Calculated properties

At the HSE06 at r2SCAN's lattice level, a pair made of a N vacancy and H in an interstitial position in c-BN (net charge +1, approximate point group C3v) shows a d(H–B) at the defect of 1.222 Å.